Simulation summary

According to r2SCAN, Hf₃Ni₄Ti₃Zn₂ in #107 (ordered I4mm structure with 44% unlike-atom pairs) has a mean density of states in a window of roughly ±0.4 eV centred on E_F of 1.032 states/eV per atom and an E_rel (reference: I4/mmm ordering, 100% unlike pairs) of 1.175 meV/atom.

According to HSE06+D3(BJ), Au₄Ga₄Se₇Te in #156 has a mean density of states in a window of roughly ±0.4 eV centred on E_F of 0.393 states/eV per atom.

According to HSE06, CoIr₃La₁₈Ni₂ in #2 (pressurized to 6 GPa) has a mean density of states in a window of roughly ±0.4 eV centred on E_F of 0.806 states/eV per atom.

At the LDA level, CuNi₂Sc₃ in #164 ((0001) in-plane biaxial strain of -2.4%) shows a mean density of states in a window of roughly ±0.4 eV centred on E_F of 0.727 states/eV per atom.

At the PBEsol level, Cr₁₀MnW in #2 shows a mean density of states in a window of roughly ±0.4 eV centred on E_F of 0.932 states/eV per atom, a modulus of rigidity (Hill average) of 130.2 GPa, an aggregate Young's modulus Y (VRH) of 339.1 GPa, a VRH Poisson's ratio of 0.302, a longitudinal sound velocity v_l (polycrystalline) of 7.091 km/s and an isotropic aggregate V_S of 3.778 km/s.

At the HSE06 level, Sn2In2Te5 in P3m1 (P3m1 order with 21% unlike pairs) shows a mean density of states in a window of roughly ±0.4 eV centred on E_F of 0.297 states/eV per atom.

According to MS-PBEl, InSb in #63 ((100) in-plane biaxial strain of -1%) (remark: doubtful: the cells may differ in a second way, such as a distortion that only some of them made, so their differences needn't come from the stated change) has a mean density of states in a window of roughly ±0.4 eV centred on E_F of 0.382 states/eV per atom and an energy relative to the unstrained structure of 2.270 meV/atom.

At the HSE06 level, As₂In₆NPSb₂ in #8 shows a mean density of states in a window of roughly ±0.4 eV centred on E_F of 0.075 states/eV per atom.

According to r²SCAN-L, GaMn₃Se₈V in #160 ((0001) in-plane biaxial strain of +0.5%) (remark: doubtful) has a mean density of states in a window of roughly ±0.4 eV centred on E_F of 0.343 states/eV per atom, a spin polarisation in the vicinity of the Fermi level of 29.27 % and a highest spin moment of any atom of 2.829 μ_B.

According to PBEsol, CoNb₂Ru₅Ta₂ in #8 (ordered Cm structure with 80% unlike-atom pairs) (remark: doubtful: it relaxed to a cell whose proportions differ from the given one's by over 8%) has a mean density of states in a window of roughly ±0.4 eV centred on E_F of 0.641 states/eV per atom.

According to r²SCAN+D3(BJ), NbS₂Se₄V₂ in #156 (FM) has a mean density of states in a window of roughly ±0.4 eV centred on E_F of 0.234 states/eV per atom, a spin polarisation in the vicinity of the Fermi level of -14.27 % and a highest spin moment of any atom of 1.075 μ_B.

According to rev-vdW-DF2+SOC, Mo₂PtReTe₈ in #10 has a mean density of states in a window of roughly ±0.4 eV centred on E_F of 0.783 states/eV per atom.